Computed values

tetragonal AuInSi (I4mm, #107) by DFT-PBE => density of states within about 0.2 eV of the Fermi level 0.449 states/eV per atom, mean Fermi velocity 9.604 10⁵ m/s